Calculated properties

[r2SCAN, with a whole hole] K2CuCl5 (I4mm), element: Cl, hole: whole: Cl K-edge E_0 (first inflection, FCH) = 2819.5 eV, position of the lowest-energy peak in the chlorine K-edge X-ray absorption spectrum calculated with a full 1s core hole = 2819.9 eV, full-core-hole (FCH) Cl 1s photoabsorption cross section at the lowest-energy peak = 0.027 Mb, position of the most intense feature in the chlorine K-edge spectrum calculated with a full 1s hole = 2826.9 eV